DFT results

Sb substituting for Si (next to 3 Si, 5 Ta and 2 V) in Ta4V2Si5 (C2/c) (1 in 20) was studied in HSE06, where its ΔE_sub equals 2.37 eV.
Within PBEsol, an iridium-for-platinum substitution (Ir_{Pt}) in PtZr2Si2 (P4/mbm) (site fraction 1/6) is found to have a ΔE_sub of 0.00 eV.
The (101) surface of Ir3Ga2Al (P4/mmm) (8.6 Å film) was studied in r2SCAN+SOC (remark: doubtful: it includes the strain energy of another functional's geometry), where its surface formation energy equals 2.17 J m-2.
a (100)-oriented PtTa5 surface (C2/m) (9.6 Å thick) was studied in PBEsol, where its surface formation energy equals 3.62 J m-2.
Within HISS, a thin film exposing the (100) face of Ni5Pt2Fe2 (roughly 12 angstroms thick, using the ordered phase's crystallographic axes, outermost nickel atoms replaced by cobalt) is found to have an E_vac − EF of 4.43 eV.
A tungsten-for-niobium substitution (W_{Nb}) in TaNb2VC4 (P4/mmm) (site fraction 1/8) was studied in OFR2 (remark: doubtful: it includes the strain energy of another functional's geometry), where its ΔE_sub equals 1.51 eV.
Ir3CoTi2 (R-3m) was studied in MACE-MPA-0 (machine-learned potential) (remark: doubtful: the cell and its end members may not have kept one structure), where its mixing energy relative to TiCo2 and TiIr2 in the Fd-3m structure equals -86.02 meV/atom.
A thin film exposing the (10-10) face of CuTi6Te2 (roughly 12 angstroms thick, using the ordered phase's crystallographic axes, outermost titanium atoms replaced by zirconium) was studied in LDA (remark: doubtful), where its E_vac − EF equals 3.46 eV.
Within r2SCAN, BaCaGa (P4/nmm) is found to have a unit-cell parameter a of 5.200 angstrom and a cell parameter along the c axis of 8.100 angstrom.
Within PBEsol, a sheet of ZrSnS2Se2 (Pmn21) (1 layer) is found to have a valence band maximum below the vacuum level of 6.26 eV.
Within PET-OMAD-S (machine-learned potential), Pd4Au3Sn2 (C2/m) is found to have an E_f of -0.35 eV atom⁻¹.
The neutral iridium self-interstitial (Ir_{i}) in Ir2Ca3Si4 (C2/m) (27-atom supercell) was studied in TASK, where its DOS within ~0.4 eV of EF equals 0.315 states/eV per atom.
Within PBEsol, a neutral Ag vacancy in Au5AgSb (P4/mmm) (28-atom cell) is found to have a DOS within ~0.4 eV of EF of 0.367 states/eV per atom.
A platinum-for-copper substitution (Pt_{Cu}) (next to 10 Cu, 3 Ni and 1 Y) in Cu9Ni3Y (P-1) (site fraction 1/18) was studied in r2SCAN, where its unit-cell parameter a equals 4.775 angstrom, its lattice constant b equals 6.320 angstrom, its cell parameter along the c axis equals 6.337 angstrom, its mean dopant-site bond length (CN = 14) equals 2.723 angstrom and its ΔV_atom/V_atom equals 0.977 %.
a (001)-oriented Rh8ZrSb2 surface (Immm) (18.2 Å thick) was studied in SG4, where its computed bandgap energy equals 0.00 eV.
Within LDA, HgCdBeS3 (P3m1) is found to have a computed min. direct gap of 0.705 eV.